Computed values

We ran HISS + one-dimensional multiphonon theory with HSE06 coupling on C_Si-H_i in c-Si (spin magnetic moments of 0 and 1 μB in charge states +1 and 0, respectively) (remark: such values missed their lab check badly, and real capture can be far faster) and found that its hole trapping cross-section at room temperature, direct multiphonon mechanism, trap charge 0 before capture is 2.6e-16 cm².

We ran GGA-PBEsol on tetragonal (P42/nmc) HfO2 with La on 6.25% of the cation sites, Al on 6.25% of the cation sites and compensating vacancies on 3.12% of the O sites (stress-free, one quasi-random Hf28La2Al2O62 cell) (remark: the same calculation in r2SCAN+rVV10 missed its lab check; the polar phase is strongly distorted; the tetragonal cell is distorted, and is tetragonal only on average) and found that its E − E_Pca2_1 is -36.5 meV per formula unit.

When an O atom (bonded to 2 In and 1 Ga; 2.55 Å from the defect) at an O vacancy holding one H (charge +1; as H on metal; the missing O was bonded to 3 In and 1 Ga; nearest metals Ga at 1.9 Å, In at 2.2 Å, In at 2.5 Å, In at 2.8 Å and In at 3.2 Å) in amorphous In-Ga mixed oxide with a molar In-to-Ga ratio of 1:1 is calculated with r²SCAN (remark: not checked against measurements; a learned potential made the glass; without the cell's charged background, about 0.2 eV higher per unit of positive charge; with the core hole its sign may differ), the ΔEB(O 1s, initial state) with respect to the pristine-film O average is 0.13 eV and the defect-induced initial-state shift in the O 1s binding energy of the same atom is 0.35 eV.

We ran PBE0-D3(BJ)/SMD//B3LYP-D4 with 12 explicit outer waters on the reaction [Ru(HO2)(H2O)5]²⁺ + HO2⁻ ⇌ [Ru(HO2)2(H2O)4]⁺ + H2O in aqueous solution (ligand, in any protonation state: peroxide) (remark: the same calculation in ωB97M-V/SMD missed its lab check; the method's mean absolute error on like measurements is 2.2 log units) and found that its decadic logarithm of the complexation constant at 25 °C is 11.6.

When Au2ScAl (Fm-3m) ((111) top surface, current in that plane and perpendicular to [10-1], single crystal with fully diffuse surfaces) is calculated with r2SCAN + a Boltzmann size-effect model (remark: not checked against measurements; its bulk resistivity comes from a calculation that missed its lab check; the phonons aren't converged; the lattice has imaginary phonons at 295 K in one or more functionals), the resistivity at 295 K for a film thickness of 5 nm is 55.8 uOhm cm, the resistivity at 295 K for a film thickness of 10 nm is 48.6 uOhm cm and the resistivity at 295 K for a film thickness of 20 nm is 45.3 uOhm cm.

We ran rev-vdW-DF2 on the reaction cyclo[C(O)CCHCH2CCHCHCH2]* → cyclo[C(O)CCHCHCCHCHCH2]* + H* on Rh(211) (remark: not checked against measurements) and found that its energy of reaction with all species adsorbed separately is -0.28 eV.

We ran harmonic transition-state theory on rev-vdW-DF2 on the reaction NH2* → NH* + H* on Co/Si-terminated CoSi(100) (remark: this method missed its lab check on barriers) and found that its log₁₀ of the forward rate constant kf (s⁻¹) at 200 °C is -1.0, its log₁₀ of the forward rate constant kf (s⁻¹) at 300 °C is 1.5, its log₁₀ of the forward rate constant kf (s⁻¹) at 400 °C is 3.3 and its base-10 logarithm of the per-site reverse rate constant in s⁻¹ at 300 °C and unit coverages is 5.7.

When the reaction O-H* + InCp → O-In* + CpH (first ligand exchange) on OH-covered bixbyite In2O3(111), bridging OH site density 3.4 per nm² (1.78 nm² supercell) is calculated with transition-state theory on rev-vdW-DF2//r2SCAN+rVV10 (remark: r2SCAN+rVV10 missed its lab check on barriers; a higher saddle may lie on the way; a lower path may exist), the log10 r (r in s⁻¹ per free site), from the gas phase at 1 Torr and 400 °C is 2.4, the lg(k/s⁻¹), adsorbed state → TS, at 100 °C is -5.3, the lg(k/s⁻¹), adsorbed state → TS, at 200 °C is -1.4, the lg(k/s⁻¹), adsorbed state → TS, at 300 °C is 1.2 and the lg(k/s⁻¹), adsorbed state → TS, at 400 °C is 3.0.

We ran ωB97X-D3(BJ) on gaseous AlH2(NEtMe) (name: (ethylmethylamido)dihydridoaluminium) and found that its Hirshfeld partial charge on aluminum is 0.48 e, its stockholder (Hirshfeld) charge on each H atom attached solely to the central Al is -0.16 e and its q_Hirshfeld(NEtMe) is -0.16 e.

When H interstitial defect in a low-density amorphous InGaZnO4 network (5.53 g cm⁻³) (q = 0, H–Zn = 1.73 and 1.76 Å, nearest O at 2.38 Å from H) is calculated with r²SCAN (remark: a learned potential made the glass), the H Bader charge is -0.25 e.

We ran harmonic transition-state theory on optB88-vdW//rev-vdW-DF2 on cleavage of iodine from surface-bound SiBr3I, with SiBr3 and I both staying adsorbed, on NbSi2(10-12) terminated by silicon (remark: the same calculation in rev-vdW-DF2 missed its lab check on barriers) and found that its log₁₀ of the forward rate constant kf (s⁻¹) at 200 °C is 11.9, its log₁₀ of the forward rate constant kf (s⁻¹) at 300 °C is 12.0, its log₁₀ of the forward rate constant kf (s⁻¹) at 400 °C is 12.1, its base-10 logarithm of the per-site reverse rate constant in s⁻¹ at 300 °C and unit coverages is -1.0 and its log10 of the reaction probability per gas-surface collision at 300 °C is 0.0.

When the etch step (*Ge)2(*SiH)GeH + HCl(g) → (*Ge)(*SiH)GeHCl + *GeH (HCl breaking the Ge-Ge back bond) on H-terminated Si0.5Ge0.5(100)-(2×1) surface with one H per dimer atom (1.22 nm² supercell) is calculated with r2SCAN+rVV10 (remark: one random arrangement of the alloy), the ZPE correction to the adsorption energy before reaction is 0.03 eV and the ZPVE correction to ΔE_rxn (product relative to separated reactants) is 0.05 eV.